* titanium(III) nitride (TiN), Cr substitutional on Ti (Cr_{Ti}): PBEsol (remark: not checked against measurements) change in defect formation energy at -1.5% volumetric strain under hydrostatic deformation -54 meV, change in defect formation energy at +1.5% volumetric strain under hydrostatic deformation 50 meV, formation energy shift under -2% in-plane biaxial strain on (001) -129 meV, formation energy shift under +2% in-plane biaxial strain on (001) 95 meV, formation energy change ΔE_form (uniaxial stress ∥ [100], -1% strain) -25 meV, formation energy change ΔE_form (uniaxial stress ∥ [100], +1% strain) 22 meV